Q: What does LDA give for VTaC2 (R-3m)?
A: The lattice parameter a is 3.030 Å and the lattice constant c is 14.65 Å.

Q: What does rev-vdW-DF2 give for P substituting for Te (site 3 of 3) in Mo2SeTe3 (P3m1) (1 in 12)?
A: The lattice parameter a is 3.469 Å, the lattice constant c is 13.50 Å, the average of the 3 shortest interatomic distances from the doping site is 2.398 Å and the relative variation of the volume per atom is -2.533 %.